Calculated properties

We ran OFR2 on trigonal Pd2AuTe6 [No. 163] (remark: doubtful: it includes the strain energy of another functional's geometry) and found that its formation energy is -0.3 eV/atom.
When orthorhombic HfS2 [No. 29] is calculated with TPSS, the formation energy is -1.5 eV/atom.
When Hf2CuAs4 [P-4m2] is calculated with GGA-PBEsol, the formation energy is -0.6 eV/atom.
When cubic Nb2MoRu [No. 225] is calculated with RPA@r2SCAN (remark: doubtful: it includes the strain energy of another functional's geometry), the formation energy is -0.3 eV/atom.